Calculated properties

C<sub>2</sub>GeSi (space group R3m), at 10 GPa
functional: r²SCAN+rVV10
theoretical lowest direct band-gap energy E<sub>dir</sub>: 2.250 eV

AuNi<sub>2</sub>Sn<sub>2</sub> (space group P3m1), at 12 GPa
functional: HSE12
atomic volume: 15.5 Å³ per atom

Al<sub>2</sub>As<sub>4</sub>In<sub>4</sub>NSb (space group Pm), +1.5% uniaxial strain along [100], other dimensions held
functional: DFT (PBEsol)
strain energy per atom: 1.829 meV atom⁻¹
uniaxial stress σ (positive in tension): 1.562 GPa

Co3Cu (space group Immm)
functional: MACE-MPA-0 (machine-learned potential)
atomic volume: 11.2 Å³ per atom

Hf<sub>2</sub>N<sub>2</sub>S (space group P-3m1)
functional: vdW-DF-cx
atomic volume: 14.1 Å³ per atom

MoS<sub>6</sub>TaV (space group P3m1)
functional: rVV10
minimum optical phonon frequency ω<sub>min</sub> at the Γ point (imaginary modes negative): 21.78 cm^-1

InY<sub>4</sub>Zn (space group P4/mmm)
functional: DFT (r2SCAN)
remark: without LO-TO splitting
top zone-centre optical mode: 143 cm^-1

CaPtGeSi2 (space group I4mm)
functional: PET-OMat-S (machine-learned potential)
atomic volume: 18.8 Å³ per atom

B4N2PAs (space group P3m1), +0.75% shear strain between [11-20] and [0001]
functional: hybrid DFT (HSE06)
strain energy per atom: 0.256 meV atom⁻¹
shear stress τ: 1.198 GPa

Ti<sub>2</sub>W<sub>3</sub> (space group R-3m), +1% biaxial strain in the (0001) plane
functional: hybrid DFT (HSE06)
density of states N(E) averaged over approximately E<sub>F</sub> ± 0.2 eV: 0.836 states/eV per atom
strain energy per atom: 2.586 meV atom⁻¹
mean in-plane stress σ<sub>∥</sub> (positive = tensile): 3.176 GPa

Ta (space group Im-3m), -1.5% biaxial strain in the (111) plane
functional: DFT (PBEsol)
phonon-limited in-plane resistivity ρ<sub>ab</sub> at room temperature: 12.55 uOhm cm
c-axis resistivity due to electron-phonon scattering at room temperature: 12.43 uOhm cm
λ<sub>ep</sub>: 0.974
conduction-electron mean free path at room temperature: 3.628 nm
experimental value: unstrained Ta (Im-3m): resistivity = 12.45 μΩ cm (293 K), resistivity = 12.3 μΩ cm (298 K, electrical conductivity), electron–phonon coupling constant = 0.69 (empirical, from tunnelling or Tc measurements)

CuNb<sub>2</sub> (space group Fmmm)
functional: DFT (PBEsol)
atomic volume: 15.5 Å³ per atom